DFT results

PET-OMAD-S (machine-learned potential) gives WC-type NNb an elastic constant C44 of 184.8 GPa.
SevenNet-l3i5 (machine-learned potential) gives AuCs2O4 [No. 139] an elastic constant C44 of 10.38 GPa.
SevenNet-l3i5 (machine-learned potential) gives BiCd4O4Y [No. 123] an elastic constant C44 of 13.89 GPa, a Poisson's ratio νH in the Hill approximation of 0.378, a polycrystalline longitudinal sound velocity of 3.616 km s⁻¹, a transverse sound velocity vt of the polycrystalline aggregate of 1.602 km s⁻¹ and a Debye temperature from elastic constants of 200.5 K.
EAM (force field) predicts that CoCuPt [No. 107] has an elastic constant C44 of 84.63 GPa, a Poisson's ratio νH in the Hill approximation of 0.359, a polycrystalline longitudinal sound velocity of 4.130 km s⁻¹, a transverse sound velocity vt of the polycrystalline aggregate of 1.939 km s⁻¹ and a Debye temperature from elastic constants of 281.8 K.
MACE-MPA-0 (machine-learned potential) predicts that Te4V3 [No. 176] (remark: doubtful: it relaxed to a cell whose proportions differ from the given one's by over 8%) has an elastic constant C44 of 33.90 GPa, a Poisson's ratio νH in the Hill approximation of 0.196, a polycrystalline longitudinal sound velocity of 3.114 km s⁻¹, a transverse sound velocity vt of the polycrystalline aggregate of 1.915 km s⁻¹ and a Debye temperature from elastic constants of 213.8 K.
MACE-MPA-0 (machine-learned potential) gives CaCrO6Y2 [No. 148] an elastic constant C44 of 18.07 GPa, a Poisson's ratio νH in the Hill approximation of 0.346, a polycrystalline longitudinal sound velocity of 5.786 km s⁻¹, a transverse sound velocity vt of the polycrystalline aggregate of 2.805 km s⁻¹ and a Debye temperature from elastic constants of 398.6 K.
SevenNet-l3i5+D3(BJ) (machine-learned potential) gives LaScF6 [P-3m1] an elastic constant C44 of 20.82 GPa.
GGA-PBE gives bcc Cs an elastic constant C44 of 1.36 GPa and a Poisson's ratio νH in the Hill approximation of 0.357. As measured, Cs (Im-3m) has a C44 of 1.48 GPa (bcc, single crystal, 78 K) and a Poisson's ratio of 0.295 (bcc, 298 K).